First-principles data

Ni2MnGa (I4/mmm) was studied in MACE-MPA-0 (machine-learned potential), where its cell volume per atom equals 12 Å³/atom. a (112̄0)-oriented ordered Ga₀.₅Al₀.₅P₀.₅Sb₀.₅ surface (R3m) (thickness t = 8.2 Å) was studied in DFT-PBEsol, where its electron affinity (EA) equals 4.3 eV. Pb_In (site 4 of 5) in In₅N₂P₃ (Cm) (1/15 substitution) was studied in DFT-PBEsol, where its ΔE_sub equals 1.1 eV. a (100)-oriented Pt₃Au₂Cu surface (C2/m) (thickness t = 12.7 Å) was studied in EAM (force field), where its surface energy σ equals 1.9 J/m2. a (101̄0)-oriented 2H-calcium digermanide surface (thickness t = 3.5 Å) was studied in DFT-PBEsol, where its average DOS within approximately ±0.2 eV of the Fermi level equals 0.818 states/eV per atom. Ge_P (site 9 of 10) in Ga₁₀AlInP₁₀As₂ (P1) (1/10 substitution) was studied in DFT-PBEsol, where its a-axis length equals 7.707 Å, its length of lattice vector b equals 7.929 Å, its c-axis length equals 10.40 Å, its ⟨d⟩ from the doped site to its 4 NNs equals 2.435 Å and its volume change per atom equals 1.003 %. Within DFT-PBEsol, a (100)-oriented ordered Mg₀.₅Cd₀.₅ScV surface (Cmmm) (thickness t = 5.7 Å) is found to have a surface energy σ of 1.4 J/m2. Pb substituting for In in AuAg9In2 (P4/mmm) (1 in 4) was studied in DFT-r2SCAN, where its a-axis length equals 4.216 Å, its c-axis length equals 12.37 Å, its ⟨d⟩ from the doped site to its 12 NNs equals 3.014 Å and its volume change per atom equals 1.558 %. a (112̄0)-oriented InGaBP₃ surface (P3m1) (thickness t = 5.6 Å) was studied in PBE+D3 (remark: doubtful: it includes the strain energy of another functional's geometry), where its surface energy σ equals 0.6 J/m2. Neutral Ti_Zr in ordered Zr₀.₅Ti₀.₅O₂ (I4̄m2) (relative to the pure elements, supercell of 30 atoms) was studied in DFT (LDA) (remark: doubtful: it includes the strain energy of another functional's geometry), where its defect formation energy equals 1.7 eV. TiMoS₃Se (P3m1) was studied in r2SCAN+D3(BJ), where its a-axis length equals 3.276 Å and its c-axis length equals 12.37 Å. Within DFT-PBEsol, a neutral H interstitial in alpha-Ti (P63/mmc) (36-atom cell, from the pure elements) is found to have a defect formation energy of -0.6 eV.